Computed values

amorphous SiO2 with 4.1 OH per nm², band of the Si-O stretch of OH bonded to Hf and Si (mixed with the motion of the slab's own bonds; one mode per cell) at the reacting site before the step O-H* + (O)2HfCl2* → (O)3HfCl* + HCl (earlier: HfCl4 binds at O-H and loses Cl as HCl, then the grafted group loses Cl as HCl to another O-H), 1.5 nm² cell
functional: rev-vdW-DF2
remark: such values missed their lab check in r2SCAN+rVV10; one small patch, and a learned potential made the glass
harmonic wavenumber: 780 cm-1

hydroxylated m-HfO₂(1̄11) with 2.3 terminal and 2.3 bridging OH groups per nm², gain peak (mostly the antisymmetric C-H stretch of CH3 bonded to N) in the infrared difference spectrum (after less before, reacting groups only, field normal to the surface, 20 cm-1 line width) of the step O-H* + SiMe2(NMe2)2 → O-SiMe2(NMe2)* + HNMe2, 1.3 nm² cell
functional: r2SCAN+rVV10
remark: such values missed their lab check in r2SCAN+rVV10; the product may have lower forms
harmonic wavenumber: 3049 cm-1

clean Si(100)-p(2×2) with buckled dimers, band of the Mo-Cl stretch of Cl bonded to Mo (mixed with the motion of the slab's own bonds; one mode per cell) at the reacting site after the step MoO2Cl2 → MoO2Cl* + Cl*, 1.2 nm² cell
functional: r2SCAN+rVV10
remark: the product may have lower forms; less sure, as it couples to atoms that were held
harmonic wavenumber: 388 cm-1

4H-SiC, H interstitial (Hᵢ), 4H polytype, charge -1, C3v symmetry, local vibrational mode: the 2nd highest of 2, 2-fold degenerate
functional: r2SCAN meta-GGA
harmonic wavenumber: 1463 cm-1
harmonic mode frequency ω (96-site supercell, Brillouin zone sampled at one point): 1453 cm-1
ω_harm (defect H → D): 1079 cm-1

α-Al₂O₃, H–H complex (Hᵢ–Hᵢ), charge +2, C1 symmetry, local vibrational mode: the highest of 6, mainly a stretch of O-H
functional: PBEsol at r2SCAN's lattice
remark: rough, as the stretch pulls hard on its neighbours
harmonic wavenumber: 3002 cm-1

β-Si3N4 [P63/m], P on Si's site next to a vacancy of Si, charge -3, Cs symmetry, local vibrational mode: the highest of 3 found about its light atoms, mainly a stretch of N-P
functional: r2SCAN meta-GGA
remark: further local modes may be missing
harmonic wavenumber: 1443 cm-1
harmonic LVM frequency for ¹⁵N instead of ¹⁴N at one nitrogen located 1.50 Å from the defect phosphorus: 1405 cm-1

uncovered (0001) face of ruthenium, band of the rock of CH3 bonded to Si (mixed with the rock of CH3 bonded to Ru and Si; one mode per cell) at the reacting site before the step Cl* + SiMe3* → SiMe3Cl (earlier: SiMe3Cl dissociates at its bond to Cl), 1.0 nm² cell
functional: DFT (PBEsol)
remark: such values missed their lab check in r2SCAN+rVV10
harmonic wavenumber: 784 cm-1